Calculated properties

trigonal CuZnO2 (space group P3m1) was studied in r2SCAN, where its density of electronic states g(E) within roughly 0.4 eV on either side of the Fermi level equals 0.684 states/eV per atom.
hexagonal MgCr6Al2GaAs3 (space group P-6m2) was studied in LDA, where its density of electronic states g(E) within roughly 0.4 eV on either side of the Fermi level equals 0.741 states/eV per atom.
trigonal Ti2TaMoCo8 (space group P3m1) was studied in PBE+rVV10L, where its density of electronic states g(E) within roughly 0.4 eV on either side of the Fermi level equals 1.518 states/eV per atom, its spin polarisation of the electronic states near the Fermi level equals -9.57 % and its largest on-site spin moment equals 1.011 Bohr magnetons.
Within vdW-DF-C09, orthorhombic Ca3LaTaAl3O12 (space group Amm2) is found to have a density of electronic states g(E) within roughly 0.4 eV on either side of the Fermi level of 0.240 states/eV per atom.